{"compound": "InNbS2", "space_group": "P-6m2, no. 187", "method": "r2SCAN+rVV10", "relative mass loss Δm/m0 for the first S removal step [%]": 5.9}